Calculated properties

HSE06 gives Mo2GeSi3 [Amm2] a mean atomic volume of 13.6 Å³/atom.
PET-OMAD-S (machine-learned potential) gives YIn2AlN4 [Pmm2] a mean atomic volume of 14.6 Å³/atom.
HSE06 predicts that Ta4N3 [I4/mmm] has a mean atomic volume of 11.7 Å³/atom.
EAM (force field) predicts that Pt3CuAl2 [P3m1] ((0001) biaxial strain, ε = +1.2%) (remark: doubtful: it relaxed to a cell whose proportions differ from the given one's by over 8%) has a mean atomic volume of 14.7 Å³/atom.